Computed values

Q: What does r²SCAN+rVV10 give for the etch reaction ZnF2(s) + 2 Hdmae(g) → Zn(dmae)2(g) + 2 HF(g) (dmae = 2-dimethylaminoethoxide) of bulk ZnF2 (P42/mnm)?
A: The overall energy of reaction per atom etched is 2.41 eV.

Q: What does rev-vdW-DF2//r²SCAN+rVV10 give for the reaction Sr* + 2 F* + 2 SiI4(g) → Sr vacancy + SrI2(g) + 2 SiFI3(g) at a top Sr atom (originally bonded to 7 F) on SrF₂(111) (1.29 nm² surface cell) (remark: r2SCAN+rVV10 missed its lab check on which materials etch)?
A: The overall energy of reaction per atom etched is 4.74 eV.

Task: estimate the rev-vdW-DF2//r²SCAN+rVV10 result for the reaction Sn* + 4 F* + 3 Al(CH3)3(g) → Sn vacancy + SnF(CH3)3(g) + 3 AlF(CH3)2(g) at a top Sn atom (originally bonded to 5 O and 1 F) on fluorinated (110) surface of rutile SnO₂ bearing 9.3 F atoms per nm² (1.29 nm² surface cell) (remark: r2SCAN+rVV10 missed its lab check on which materials etch; sensitive to the slab's thickness).
Answer: overall energy of reaction per atom etched 0.29 eV

Q: What does RPBE//r²SCAN+rVV10 give for the etch reaction AlF3(s) + CH3COOH(g) → AlF2(CH3COO)(g) + HF(g) of bulk AlF3 (R-3c) (remark: only r2SCAN+rVV10 has a lab check's verdict)?
A: The overall energy of reaction per atom etched is 1.50 eV.

Q: What does r²SCAN+rVV10 give for the reaction Sn* + 4 F* + Htfac(g) → Sn vacancy + SnF3(tfac)(g) + HF(g) (tfac = trifluoroacetylacetonate) at a top Sn atom (originally bonded to 6 F) on SnF₄(001) (1.65 nm² surface cell) (remark: this method missed its lab check on which materials etch)?
A: The overall energy of reaction per atom etched is 4.23 eV.

Q: What does HSE06-D3(BJ)//r²SCAN+rVV10 give for the reaction Zr* + 4 F* + 4 H2(g) → Zr vacancy + ZrH4(g) + 4 HF(g) at a top Zr atom (originally bonded to 6 F) on ZrF₄(-111) in the β phase (1.80 nm² surface cell) (remark: r2SCAN+rVV10 missed its lab check on which materials etch)?
A: The overall energy of reaction per atom etched is 11.36 eV.

Task: estimate the HSE06-D3(BJ)//r²SCAN+rVV10 result for the reaction Mg* + 2 HCl(g) + 2 NMe3(g) → Mg vacancy holding 2 H + MgCl2(NMe3)2(g) at a top Mg atom (originally bonded to 5 O) on clean (100) surface of MgO (1.41 nm² surface cell) (remark: not checked against measurements).
Answer: overall energy of reaction per atom etched -1.34 eV

Q: What does HSE06-D3(BJ)//r²SCAN+rVV10 give for the etch reaction 1/2 Cu2O(s) + HCl(g) + TMEDA(g) → CuCl(TMEDA)(g) + 0.5 H2O(g) (TMEDA = tetramethylethylenediamine) of bulk Cu2O (Pn-3m) (remark: only r2SCAN+rVV10 has a lab check's verdict)?
A: The overall energy of reaction per atom etched is -0.47 eV.

Task: estimate the ωB97M-V//r²SCAN+rVV10 result for the reaction Sc* + 3 F* + TMEDA(g) → Sc vacancy + ScF3(TMEDA)(g) (TMEDA = tetramethylethylenediamine) at a top Sc atom (originally bonded to 6 F) on sixfold-coordinated site on ScF₃(100) (1.62 nm² surface cell) (remark: not checked against measurements; includes a rearrangement of the surface; the vacancy's form may be peculiar to r2SCAN+rVV10).
Answer: overall energy of reaction per atom etched 2.22 eV

Q: What does HSE06-D3(BJ)//r²SCAN+rVV10 give for the etch reaction HfF4(s) + 4 CH3SH(g) → Hf(SCH3)4(g) + 4 HF(g) of bulk HfF₄ crystal (C2/c) (remark: only r2SCAN+rVV10 has a lab check's verdict)?
A: The overall energy of reaction per atom etched is 5.62 eV.

Q: What does ωB97M-V//r²SCAN+rVV10 give for the reaction Ga* + 3 F* + NH3(g) → GaF3(NH3)(g) at the added Ga atom (originally bonded to 6 F) on GaF₃(01-12) surface with one added formula unit of GaF₃ (2.01 nm² surface cell) (remark: not checked against measurements)?
A: The overall energy of reaction per atom etched is 1.14 eV.

Task: estimate the r²SCAN+rVV10 result for the reaction Al* + 3 F* + 3 CH3COOH(g) → Al vacancy + Al(CH3COO)3(g) + 3 HF(g) at a top Al atom (originally bonded to 3 F and 3 O) on (0001) surface of fluorinated α-Al₂O₃, 10.2 F atoms/nm² (with surface reconstruction, 1.37 nm² surface cell) (remark: this method missed its lab check on which materials etch; the surface has many rebuilt forms, and lower ones may exist).
Answer: overall energy of reaction per atom etched 4.36 eV

Task: estimate the r²SCAN+rVV10 result for the etch reaction CdF2(s) + 2 HI(g) → CdI2(g) + 2 HF(g) of bulk CdF₂ crystal (Fm-3m).
Answer: overall energy of reaction per atom etched 0.80 eV

Task: estimate the HSE06-D3(BJ)//r²SCAN+rVV10 result for the reaction Co* + 2 F* + 2 Hacac(g) → Co vacancy + Co(acac)2(g) + 2 HF(g) at a top Co atom (originally bonded to 5 F) on CoF₂(110) (1.25 nm² surface cell) (remark: r2SCAN+rVV10 missed its lab check on which materials etch; another spin state is close in energy).
Answer: overall energy of reaction per atom etched 2.63 eV

Q: What does HSE06-D3(BJ)//r²SCAN+rVV10 give for the reaction Cr* + 3 F* + 3 CH4(g) → Cr vacancy + Cr(CH3)3(g) + 3 HF(g) at a top Cr atom (originally bonded to 5 F) on CrF₃(01-12) at its fivefold site (1.27 nm² surface cell) (remark: r2SCAN+rVV10 missed its lab check on which materials etch; includes a rearrangement of the surface)?
A: The overall energy of reaction per atom etched is 10.67 eV.

Task: estimate the r²SCAN+rVV10 result for the reaction Ti* + 4 CH3SH(g) → Ti vacancy holding 4 H + Ti(SCH3)4(g) at a top Ti atom (originally bonded to 5 O) on bare rutile TiO2(110) (1.15 nm² cell) (remark: this method missed its lab check on which materials etch; sensitive to the slab's thickness).
Answer: overall energy of reaction per atom etched 0.55 eV